Q: What does hybrid DFT (HSE06) give for Eu on Si's site in amorphous Si3N4 (mean over sites) (remark: this method missed its lab check in oxides; a learned potential made the glass)?
A: The ε$_{vert}$(0→-1) − E$_{VBM}$ is 1.90 eV, the 0 → -1 charge transition level below the conduction band bottom, atoms fixed in the relaxed structure of charge state 0 is 2.34 eV, the ε$_{vert}$(-1→-2) − E$_{VBM}$ is 3.86 eV, the -1 → -2 charge transition level below the conduction band bottom, atoms fixed in the relaxed structure of charge state -1 is 0.35 eV, the ε$_{vert}$(-2→-1) − E$_{VBM}$ is 2.33 eV and the -2 → -1 charge transition level below the conduction band bottom, atoms fixed in the relaxed structure of charge state -2 is 1.89 eV.

Task: estimate the hybrid DFT (HSE06) result for a substitutional Sn impurity at the Zn site in a-In–Ga–Zn–O (14.3 at.% In, 14.3 at.% Ga, 14.3 at.% Zn and 57.1 at.% O) (average over sites) (remark: this method missed its lab check; a learned potential made the glass).
Answer: ε$_{vert}$(0→+1) − E$_{VBM}$ 1.19 eV and 0 → +1 charge transition level below the conduction band bottom, atoms fixed in the relaxed structure of charge state 0 1.48 eV